Computed values

Calculations on an iridium atom occupying a cobalt lattice site (IrCo) in C15 TaCo₂ (1 in 16) with r2SCAN meta-GGA yield a mean density of states in a window of roughly ±0.4 eV centred on E_F of 0.998 states/eV per atom, a spin polarisation of the electronic states near the Fermi level of 0.30 %, a total spin magnetic moment of the cell of 24.68 μ_B and a largest single-site spin moment (m_max) of 1.604 μ_B.
With vdW-DF-cx, we obtain for Y₂PtSi in Amm2 a mean density of states in a window of roughly ±0.4 eV centred on E_F of 0.659 states/eV per atom.